DFT results

compound	case	method	remark	energy penalty for substitutional occupancy by Co relative to its most stable state there [eV]	energy of the Co_Cu–v_Cu pair above the most favourable Co configuration there [eV]	relative energy of the Co interstitial or interstitialcy, referenced to the most stable Co state there [eV]
Co diffusion along the coincidence interface of Cu(111) with two sheets of 2H-MoS2	periodic interface cell with 19:12 surface cells, 6.6° between the lattices, MoS2 strain -0.2% × -0.2%	r2SCAN+rVV10	the same calculation in r2SCAN missed its lab check; an idealized interface	0.00	0.39	0.39